| Crystal | Symmetry | Case | Theory | Remark | Result | expt. |
|---|---|---|---|---|---|---|
| GaIn₅As₃Sb₃ | Pmm2 | - | SevenNet-l3i5 (machine-learned potential) | - | E_form -0.2 eV atom⁻¹ | - |
| B2 MnPd | Pm3̄m | -2.4% biaxial strain in the (001) plane | PBEsol | not the ground state | orbital part of the moment on the most strongly magnetic element 0.008 Bohr magnetons; average in-plane normal stress (+ tensile, − compressive) 1.266 GPa | - |
| AlB2-type niobium diboride | P6/mmm | - | r²SCAN | - | lattice constant a 3.101 Å; unit cell dimension c 3.325 Å; crystallographic density D_x 6.866 g cm⁻³; mean distance to the closest neighbouring atom 2.008 Å | a = 3.086, c = 3.318 Å (AlB2 type), density 7000 kg/m³ (hexagonal) |
| KLiTlBi | R3m | - | r²SCAN | - | average volume per atom 34 Å³/atom | - |
| HgInAs | C2/m | +2.4% uniaxial strain along [001] | LDA | - | DOS near E_F (about ±0.2 eV) 0.342 states/eV per atom | - |
| CoMnNi₄ | Pm | on the lattice of CoPtNi4 | r²SCAN | - | DOS near E_F (about ±0.2 eV) 0.884 states/eV per atom; spin polarization P close to the Fermi level -64.37 %; max. atomic spin moment m_s 3.675 Bohr magnetons | - |
| PI₅ (phosphorus(V) iodide) | P4/nmm | - | rev-vdW-DF2 | - | average volume per atom 39 Å³/atom | - |
| Ag₄Si₂TeSe₅ | Cm | - | HSE06 | - | computed electronic band gap 0.8 eV | - |
| Pd5SnPb | P4/mmm | - | TASK | - | DOS near E_F (about ±0.2 eV) 0.238 states/eV per atom | - |
| PbZn2O3 | Immm | at 10 GPa | HSE06 | - | computed lowest direct bandgap 2.858 eV | - |
| Ni₄Pd₃ | I4/mmm | - | PBEsol | - | magnetic moment per atom 0.5 Bohr magnetons per atom | - |
| NaAg₂AlCl₆ | R3 | +0.8% biaxial strain in the (10-10) plane | TASK | - | computed electronic band gap 4.7 eV | - |
| Cs₂MoBr₅I | I4mm | - | r²SCAN | - | crystallographic density D_x 4.387 g cm⁻³; mean distance to the closest neighbouring atom 2.869 Å; lattice constant a 7.722 Å; unit cell dimension c 11.28 Å; mean distance d_avg of the 12 nearest atoms from the Cs site 3.907 Å | - |
| C₂H₆ISb | Pbca | - | r2SCAN+D3(BJ)-ATM | - | E_form -0.2 eV atom⁻¹ | - |
| Ca₂LiGa₃Al₄ | P4̄m2 | - | PBEsol | - | average volume per atom 20 Å³/atom | - |
| MgIrRuNiC | Pmmm | - | MACE-MPA-0 (machine-learned potential) | - | E_form -0.1 eV atom⁻¹ | - |